[optB88-vdW] NbSe2 [P6_3/mmc, No. 194], 2D slab, 2-layer: mean density of states in a window of roughly ±0.2 eV centred on EF = 0.873 states/eV per atom
[PBEsol] CuCsO [Cmcm, No. 63], (100)-oriented surface, t_film = 8.9 Å: average nearest-neighbor distance = 2.219 Å, slab thickness between the outermost nuclei = 5.880 Å, shortest interatomic distance d_min = 1.832 Å
[PBE] Hf3TiN4 [Pm-3m], neutral N vacancy (next to 4 Hf and 2 Ti), 32-atom cell: mean density of states in a window of roughly ±0.4 eV centred on EF = 0.394 states/eV per atom
[HSE06@PBE] ZnMg2STe2 [P3m1, No. 156], (11-20)-oriented surface, t_film = 8.7 Å: calculated Eg^dir = 2.713 eV